Formula & Case & Method & Remark & Intrinsic activation energy of the surface step, from the adsorbed reactant [eV] \\
\hline
the reaction Ru(cymene)(tmm)* → Ru(cyclo[C(CH(CH3)2)CHCHC(CH2)CHCH])(tmm)* + H* on Ru(0001) precovered with 3.8 NH per nm² & 1.59 nm² cell, cymene: p-cymene, tmm: trimethylenemethane & RPBE//rev-vdW-DF2 & the reactant is unbound in this method, so this means little & 0.24 \\
the reaction Ir(cyclo[CH2CHCHCHCHCH])* → Ir* + cyclo[CH2CHCHCHCHCH]* on Ir(100) & - & rev-vdW-DF2 & this method missed its lab check; an earlier saddle may be higher & 0.67 \\
reaction Rh(MeCp)(chd)* → Rh(cyclo[CH2CHCHCHCHCH])(MeCp)* + H* on Rh(100) & chd: 1,3-cyclohexadiene & optB88-vdW//rev-vdW-DF2 & the same calculation in rev-vdW-DF2 missed its lab check; an adsorbed state has a lower form, perhaps behind a barrier; a lower path, on which other bonds change too, may exist & 0.91 \\